formula  theory  remark  result
single Co adatom on the Al(111) surface whose outermost layer is one-quarter Zr  DFT (PBEsol)  not checked against measurements; the adatom is metastable, as it's lower once it enters or rearranges the surface; functionals disagree on its spin; the added element's arrangement is assumed  lowest hopping diffusion barrier 0.479 eV
Y adatom on bare MgO(100)  DFT (PBEsol)  the same calculation in r2SCAN+rVV10 missed its lab check on barriers; the program warned about an electronic state  lowest hopping diffusion barrier 0.713 eV
single Ag adatom on bare CoSi2(111), ending in a Si-Co-Si trilayer  RPBE  the same calculation in r2SCAN+rVV10 missed its lab check on barriers  lowest hopping diffusion barrier 0.339 eV
Mn/Cu(110) (single adatom, 3% biaxial compression)  r²SCAN+rVV10  not checked against measurements  lowest hopping diffusion barrier 0.144 eV; surface migration energy by the hopping mechanism, second easiest direction 1.023 eV; activation barrier for atomic exchange between the adatom and the surface layer 0.159 eV
single Ge atom adsorbed on monolayer 1T-SnS$_{2}$  rev-vdW-DF2  the same calculation in r2SCAN+rVV10 missed its lab check on barriers  lowest hopping diffusion barrier 0.354 eV
Pb adatom on bare AlN(10$\bar{1}$0)  r²SCAN+rVV10  this method missed its lab check on barriers; assumes that the spin changes freely along the path  lowest hopping diffusion barrier 0.240 eV; surface migration energy by the hopping mechanism, second easiest direction 1.120 eV
Ni adatom on bare GaAs(110)  HSE06//r²SCAN+rVV10  the same calculation in r2SCAN+rVV10 missed its lab check on barriers; the adatom is metastable, as it's lower once it enters or rearranges the surface; it may sink or react before it hops  lowest hopping diffusion barrier 0.447 eV
zirconium adatom on tantalum (110)  r²SCAN+rVV10  this method missed its lab check on barriers  lowest hopping diffusion barrier 0.223 eV
Ta/Mo(110) (single adatom, 1.5% biaxial compression)  DFT (PBEsol)  not checked against measurements  lowest hopping diffusion barrier 0.511 eV
a single Co adatom on one layer of pseudomorphic Re on Ru(0001)  r²SCAN+rVV10  not checked against measurements; the added element's arrangement is assumed  lowest hopping diffusion barrier 0.208 eV
a single N adatom on monolayer MoSe2  DFT (PBEsol)  the same calculation in r2SCAN+rVV10 missed its lab check on barriers; the adatom is metastable, as it's lower once it enters or rearranges the surface; it may sink or react before it hops  lowest hopping diffusion barrier 1.534 eV
iridium adatom on palladium (100)  RPBE  the same calculation in r2SCAN+rVV10 missed its lab check on barriers; the slab's magnetism may be an artefact  lowest hopping diffusion barrier 1.179 eV; activation barrier for atomic exchange between the adatom and the surface layer 0.348 eV
a single Os adatom on bare β-Si3N4(0001)  rev-vdW-DF2  the same calculation in r2SCAN+rVV10 missed its lab check on barriers; the surface is metastable, as it has a lower form  lowest hopping diffusion barrier 2.916 eV
a single Ti adatom on Ag(111) under 1.5% of biaxial tension  DFT (PBEsol)  not checked against measurements  lowest hopping diffusion barrier 0.028 eV
single adsorbed Pt atom on Pt(111) with I coadsorbed at 0.25 ML  RPBE  not checked against measurements; a lower route may have been missed; the adatom is metastable, as it's lower once it enters or rearranges the surface; it may sink or react before it hops; the added element's arrangement is assumed  lowest hopping diffusion barrier 0.614 eV
isolated Sb adatom on Cl-passivated Si(111) with one Cl per top-layer Si atom  rev-vdW-DF2  the same calculation in r2SCAN+rVV10 missed its lab check on barriers; a barrier under about 0.01 eV isn't resolved; the adatom is metastable, as it's lower once it enters or rearranges the surface  lowest hopping diffusion barrier 0.008 eV
a single W adatom on two layers of pseudomorphic Ag on W(110)  r²SCAN+rVV10  not checked against measurements; a lower site may have been missed; the adatom is metastable, as it's lower once it enters or rearranges the surface; a lower route may have been missed; the added element's arrangement is assumed  lowest hopping diffusion barrier 0.332 eV; activation barrier for atomic exchange between the adatom and the surface layer 0.736 eV
lone Mn adatom on biaxially stretched single-layer MoS$_{2}$ (1.5% tensile strain)  HSE06//r²SCAN+rVV10  the same calculation in r2SCAN+rVV10 missed its lab check on barriers; the program warned about an electronic state; may depend on the cell and k-mesh; assumes that the spin changes freely along the path; functionals disagree on its spin  lowest hopping diffusion barrier 0.240 eV
tin adatom on rhodium (100)  RPBE  the same calculation in r2SCAN+rVV10 missed its lab check on barriers  lowest hopping diffusion barrier 0.625 eV
Fe adatom on bare TaC(100)  rev-vdW-DF2  the same calculation in r2SCAN+rVV10 missed its lab check on barriers  lowest hopping diffusion barrier 0.269 eV
single Al atom adsorbed on monolayer 1T-ZrS$_{2}$  r²SCAN+rVV10  this method missed its lab check on barriers; may depend on the cell and k-mesh  lowest hopping diffusion barrier 0.220 eV
isolated Ge atom on pristine Pnma-NiSi(010) (b < a, c)  r²SCAN+rVV10  this method missed its lab check on barriers; probably depends on the cell's size; the thin slab distorts; the surface is metastable, as it has a lower form  lowest hopping diffusion barrier 0.793 eV; surface migration energy by the hopping mechanism, second easiest direction 1.033 eV
carbon adatom on gold (111)  RPBE  the same calculation in r2SCAN+rVV10 missed its lab check on barriers  lowest hopping diffusion barrier 0.529 eV